Calculated properties

4H-SiC (P63mc), B on Si's site next to P on C's site | HSE06 (remark: B_Si–P_C(0) can rearrange into a lower defect; shallow levels aren't counted) | sole stable charge state q 0 e
Ho2Si4CN6 (No. 14), Mg_{Ho}, site 4e at 0.17 0.07 0.91 | HSE06 (remark: further charges may be stable; 4f levels left out) | (0/-1) level relative to the valence band maximum 0.65 eV | (0/-1) level's depth below the conduction band minimum 3.78 eV
GaAlN2 (P3m1), Mg on Al's site | r²SCAN with HSE06 band edges (remark: further charges may be stable) | number of unpaired electrons in the 0 charge state 1 | number of unpaired electrons in the -1 charge state 0.00
BaSbO2Cl (No. 63), Sn_{Sb} | r²SCAN with HSE06 band edges | (+1/0) level relative to the valence band maximum 0.78 eV | (+1/0) level's depth below the conduction band minimum 3.20 eV | (0/-1) level relative to the valence band maximum 1.44 eV | (0/-1) level's depth below the conduction band minimum 2.54 eV
Tl2CeP2S7 (P21/c), (001) surface, ending in S over S and Tl | r²SCAN+rVV10 | E_surf 0.51 J m-2
double perovskite WMgCa2O6, Li_{Mg} | r²SCAN with HSE06 band edges | (+3/0) level's depth below the conduction band minimum 3.73 eV | (0/-1) level relative to the valence band maximum 1.16 eV | (0/-1) level's depth below the conduction band minimum 3.69 eV
Fe2YbSi2 (No. 139) | r2SCAN | total magnetic moment per atom 0.86 μB per atom
(211)-oriented A15 Cr3Ge surface, Cr-terminated, with CrGe beneath | r2SCAN | work function 4.04 eV
CdAg2P2S6 (No. 15) | r²SCAN+rVV10 | exfoliation energy 19.6 meV/Å^2 | E_exf per atom 63 meV per atom | ionization potential (IP) of the isolated layer 6.34 eV | monolayer electron affinity 3.85 eV | layer height h from lowest to highest nucleus 3.53 Å
ferroelectric orthorhombic HfO2, La_{Hf} | r²SCAN with HSE06 band edges | (0/-1) level relative to the valence band maximum 0.82 eV | (0/-1) level's depth below the conduction band minimum 5.27 eV
diamond-cubic Ge (No. 227), Ru_{i} diffusion, neutral, unpaired electrons: 2 | HSE06 | barrier to long-range migration in three dimensions 0.54 eV
Ba3P6O6N8 (No. 147), H_{i} | HSE06 | (+1/-1) level relative to the valence band maximum 2.80 eV | (+1/-1) level's depth below the conduction band minimum 3.22 eV
LiAlN4H8 (No. 14), O_{N}, site 4e at 0.31 0.24 0.02 | r²SCAN+rVV10 with HSE06 band edges (remark: further charges may be stable) | (+1/-1) level relative to the valence band maximum 3.75 eV | (+1/-1) level's depth below the conduction band minimum 1.26 eV
BeNa2SiO4 (No. 14), Li_{Be} | HSE06 (remark: further charges may be stable) | (0/-1) level relative to the valence band maximum 0.98 eV | (0/-1) level's depth below the conduction band minimum 5.55 eV
(001)-oriented MoY2O6 surface (No. 136), Y-terminated, with 2 O beneath, from the bulk band edges | HSE06 | electron affinity (EA) 1.52 eV
(001)-oriented Mg4CuO5 surface (No. 139), MgO-terminated, with MgO, MgO and MgO beneath | r2SCAN | work function 4.50 eV